DFT results

HSE06 on r2SCAN+rVV10 geometries gives a freestanding HfO2 membrane with (100) faces and 6 cation layers, derived from the polar oIII polymorph (Pca2_1) (c as the polar axis, uptake of 1 HF per surface in a 25 Å² cell) (remark: not checked against measurements; sensitive to the arrangement of H) an unsigned vacuum potential jump ΔV_vac between opposite faces of 0.00 eV and a change in ionization potential relative to the bare film (from the bulk VBM, averaged over both surfaces) of 0.06 eV.
PBEsol on r2SCAN+rVV10 geometries gives a free-standing ZrO2 slab (parent phase: antipolar orthorhombic Pbca, orientation: (011), cation layers: 8) (indexed with a = 10.1 Å, b = 5.3 Å, c = 5.1 Å, coverage of 6 H2O per 74 Å² on each surface) (remark: not checked against measurements; sensitive to the arrangement of H) an unsigned vacuum potential jump ΔV_vac between opposite faces of 0.01 eV.
PBEsol on r2SCAN+rVV10 geometries gives an unsupported 6-cation-layer Hf0.5Zr0.5O2 (001) slab cleaved from the monoclinic P21/c phase (hafnium and zirconium occupying alternate planes, 2 HF added to each face of the 27 Å² cell) (remark: not checked against measurements; sensitive to the arrangement of H) an unsigned vacuum potential jump ΔV_vac between opposite faces of 1.17 eV.
r2SCAN on r2SCAN+rVV10 geometries predicts that a free-standing brookite TiO2(001) slab with 6 cation layers (indexed with a = 9.2 Å, b = 5.4 Å, c = 5.1 Å, coverage of 1 H2O per 50 Å² on each surface) (remark: not checked against measurements; sensitive to the arrangement of H) has an unsigned vacuum potential jump ΔV_vac between opposite faces of 0.00 eV.
r2SCAN+rVV10 predicts that a free-standing (100) film of 8 cation layers cut from rock salt (Fm-3m) MgO (2×2 cell, with 4 H2O taken up on each face per 35 Å² cell) (remark: not checked against measurements; sensitive to the arrangement of H) has an unsigned vacuum potential jump ΔV_vac between opposite faces of 0.00 eV and a change in ionization potential relative to the bare film (from the bulk VBM, averaged over both surfaces) of -0.48 eV.
r2SCAN+rVV10 gives a freestanding 6-cation-layer (001) slab cleaved from bulk C2/m β-Ga2O3 (2×1 slab with NH3 adsorbed on both sides, 2 per 37 Å² on each, indexed to a 12.2 × 3.0 × 5.8 Å cell) (remark: not checked against measurements; sensitive to the arrangement of H) an unsigned vacuum potential jump ΔV_vac between opposite faces of 0.43 eV and a change in ionization potential relative to the bare film (from the bulk VBM, averaged over both surfaces) of -3.37 eV.
PBEsol on r2SCAN+rVV10 geometries predicts that a free-standing (100) film of 6 cation layers cut from body-centred tetragonal (P42/mnm) GaN (2×1 slab with HF adsorbed on both sides, 2 per 35 Å² on each, indexed to a 5.5 × 5.5 × 3.2 Å cell) (remark: not checked against measurements; sensitive to the arrangement of H) has an unsigned vacuum potential jump ΔV_vac between opposite faces of 0.00 eV.